First-principles data

HSE predicts that GaIn4P5 [I-4] (-4.5% uniaxial strain along [100], other dimensions held) has a mean NN distance of 2.425 angstrom, a minimum first-shell distance around Ga of 2.340 angstrom and a maximum first-shell Ga–neighbour separation r_max of 2.354 angstrom.
HSE06+D3 gives HfAs2O6F2 [P-3m1] (on the lattice of HfP2O6F2) a mean NN distance of 1.679 angstrom and a mean As-site bond distance (CN = 4) of 1.650 angstrom.